With DFT (PBEsol), we obtain for random substitution of ruthenium by palladium in RuAl (Pm3̄m, cubic) (Ru-site fraction 24%, overall site fraction 11.8/100) a root-mean-square displacement of the atoms from their lattice sites of 0.06 Å and a largest principal strain against the perfect crystal at equal volume (in any cell, uncertain by up to 2 points) of 0.2 %.
Calculations on random substitution of molybdenum by niobium in Mo (Im3̄m, cubic) (concentration of 6.0 per 100 host sites) with DFT (PBEsol) yield a root-mean-square displacement of the atoms from their lattice sites of 0.02 Å and a largest principal strain against the perfect crystal at equal volume (in any cell, uncertain by up to 2 points) of 0.1 %.
With DFT (PBEsol), we obtain for random substitution of tantalum by antimony in Ta (Im3̄m, cubic) (concentration of 3.0 per 100 host sites) a root-mean-square displacement of the atoms from their lattice sites of 0.05 Å and a largest principal strain against the perfect crystal at equal volume (in any cell, uncertain by up to 2 points) of 0.3 %.
With DFT (PBEsol), we obtain for randomly distributed La vacancies in LaSi₂ (I4₁/amd, tetragonal) (La-site fraction 19%, overall site fraction 6.2/100) (remark: from only two cells) a root-mean-square displacement of the atoms from their lattice sites of 0.09 Å and a largest principal strain against the perfect crystal at equal volume (in any cell, uncertain by up to 2 points) of 1.3 %.
With DFT (PBEsol), we obtain for random substitution of titanium by tungsten in TiN (Fm3̄m, cubic) (Ti-site fraction 24%, overall site fraction 12.0/100) a root-mean-square displacement of the atoms from their lattice sites of 0.09 Å and a largest principal strain against the perfect crystal at equal volume (in any cell, uncertain by up to 2 points) of 0.3 %.
With DFT (PBEsol), we obtain for a random distribution of interstitial oxygen in VSi₂ (P6₂22, hexagonal) (defect-to-lattice-site ratio 5.8:100, initial spin moments aligned parallel) (remark: the interstitials may not be on their most stable site; not fully relaxed) a root-mean-square displacement of the atoms from their lattice sites of 0.14 Å, a largest principal strain against the perfect crystal at equal volume (in any cell, uncertain by up to 2 points) of 0.4 %, a mean number of Si neighbors of an interstitial of 1.9 and a mean number of V neighbors of an interstitial of 2.
With DFT (PBEsol), we obtain for randomly placed Mo atoms on Ni sites in NiSi (Pnma) (6.2 per 100 lattice sites, or 12% of the Ni sites) (remark: a cell changed shape, which a film might not allow) a root-mean-square displacement of the atoms from their lattice sites of 0.15 Å and a largest principal strain against the perfect crystal at equal volume (in any cell, uncertain by up to 2 points) of 6.3 %.
Calculations on a random distribution of interstitial oxygen in Co (P6₃/mmc, hexagonal) (defect-to-lattice-site ratio 3.1:100, initial spin moments aligned parallel) with DFT (PBEsol) yield a root-mean-square displacement of the atoms from their lattice sites of 0.07 Å, a largest principal strain against the perfect crystal at equal volume (in any cell, uncertain by up to 2 points) of 0.4 % and a mean number of Co neighbors of an interstitial of 6.
Calculations on randomly distributed Al vacancies in Sc₂Al (P6₃/mmc, hexagonal) (Al-site fraction 18%, overall site fraction 5.9/100) with DFT (PBEsol) (remark: many defects may have changed form on relaxing) yield a root-mean-square displacement of the atoms from their lattice sites of 0.33 Å and a largest principal strain against the perfect crystal at equal volume (in any cell, uncertain by up to 2 points) of 1.6 %.
Calculations on random substitution of ruthenium by platinum in Ru (P6₃/mmc, hexagonal) (concentration of 12.0 per 100 host sites) with DFT (PBEsol) yield a root-mean-square displacement of the atoms from their lattice sites of 0.03 Å and a largest principal strain against the perfect crystal at equal volume (in any cell, uncertain by up to 2 points) of 0.3 %.
Calculations on random substitution of copper by platinum in CuAl₂ (I4/mcm, tetragonal) (Cu-site fraction 9%, overall site fraction 2.9/100) with DFT (PBEsol) yield a root-mean-square displacement of the atoms from their lattice sites of 0.04 Å and a largest principal strain against the perfect crystal at equal volume (in any cell, uncertain by up to 2 points) of 0.7 %.
With DFT (PBEsol), we obtain for randomly placed Si atoms on Al sites in IrAl (Pm-3m) (2.8 per 100 lattice sites, or 6% of the Al sites) a root-mean-square displacement of the atoms from their lattice sites of 0.03 Å and a largest principal strain against the perfect crystal at equal volume (in any cell, uncertain by up to 2 points) of 0.1 %.
Calculations on random substitution of iridium by rhenium in Ir (Fm3̄m, cubic) (concentration of 2.9 per 100 host sites) with DFT (PBEsol) yield a root-mean-square displacement of the atoms from their lattice sites of 0.01 Å and a largest principal strain against the perfect crystal at equal volume (in any cell, uncertain by up to 2 points) of 0.1 %.
With DFT (PBEsol), we obtain for random substitution of tantalum by copper in TaC (Fm3̄m, cubic) (Ta-site fraction 6%, overall site fraction 2.9/100) a root-mean-square displacement of the atoms from their lattice sites of 0.07 Å and a largest principal strain against the perfect crystal at equal volume (in any cell, uncertain by up to 2 points) of 0.1 %.
Calculations on randomly placed Pt atoms on Ni sites in NiAl (Pm-3m) (25.0 per 100 lattice sites, or 50% of the Ni sites) with DFT (PBEsol) yield a root-mean-square displacement of the atoms from their lattice sites of 0.11 Å and a largest principal strain against the perfect crystal at equal volume (in any cell, uncertain by up to 2 points) of 0.9 %.